First-principles data

Within vdW-DF3-opt1, orthorhombic Ga$_{2}$Al$_{2}$P$_{2}$NSb [Pmm2, No. 25] is found to have a mean atomic volume of 19.1 Å³ per atom.
monoclinic Cu$_{2}$Pd [C2/m, No. 12] (at a pressure of 2 GPa) was studied in DFT-PBEsol, where its mean atomic volume equals 12.4 Å³ per atom.
rhombohedral GaCdSbTe [R3m, No. 160] was studied in SevenNet-0 (machine-learned potential), where its lowest q = 0 optical phonon frequency ν$_{opt}$ (minus sign if imaginary) equals 35.93 cm^-1.
Within DFT-r2SCAN, BaCaAs2 [P-6m2] is found to have an E$_{form}$ of -1.30 eV/atom.
monoclinic CdAg$_{2}$GeS$_{2}$Se$_{2}$ [C2, No. 5] was studied in DFT-PBEsol (remark: doubtful: the gap is so narrow that the bands may be crossed or inverted), where its calculated electronic band gap equals 0.13 eV.
Within DFT-r2SCAN, tetragonal Mn$_{3}$V$_{2}$ [I4/mmm, No. 139] (remark: doubtful: a missing or small moment may come from starting with too little spin, or none) is found to have a lowest q = 0 optical phonon frequency ν$_{opt}$ (minus sign if imaginary) of 119.0 cm^-1.
monoclinic InCd$_{2}$AuSe$_{4}$ [Cm, No. 8] was studied in HISS, where its mean atomic volume equals 28.0 Å³ per atom.
tetragonal Sn$_{2}$YIn [P4/mmm, No. 123] was studied in DFT-PBEsol, where its E$_{form}$ equals -0.53 eV/atom.
HfSnPtS6 [P3m1] was studied in r²SCAN-L, where its conduction-band effective mass equals 0.56 m_0.
Within HSE06+D3(BJ), rhombohedral Y$_{3}$C$_{2}$ [R$\bar{3}$m, No. 166] is found to have a compression modulus of 64 GPa.
Within DFT-r2SCAN, InAl5As3Bi3 [P3m1] is found to have a lowest q = 0 optical phonon frequency ν$_{opt}$ (minus sign if imaginary) of 27.39 cm^-1.
Within DFT-r2SCAN, rhombohedral Al$_{2}$In$_{2}$AsSb$_{3}$ [R3m, No. 160] (remark: without LO-TO splitting) is found to have a highest Γ-point phonon frequency of 346 cm^-1.
Within DFT (LDA), monoclinic ZnMg$_{2}$C$_{3}$N$_{6}$ [C2/m, No. 12] (remark: doubtful: it includes the strain energy of another functional's geometry) is found to have an energy relative to the composition-weighted average of MgCN$_{2}$ and ZnCN$_{2}$ in their R$\bar{3}$m forms of 1.735 meV atom⁻¹.
Within TPSS, orthorhombic VZr$_{3}$N$_{2}$ [Amm2, No. 38] is found to have a calculated electronic band gap of 0.00 eV.
Within GAM, orthorhombic Al$_{2}$Cu$_{4}$NbTi [Pmm2, No. 25] is found to have a density of states within about 0.2 eV of the Fermi energy of 0.791 states/eV per atom.
trigonal PtBaTeO$_{6}$ [P312, No. 149] was studied in DFT-PBEsol, where its mean atomic volume equals 15.3 Å³ per atom.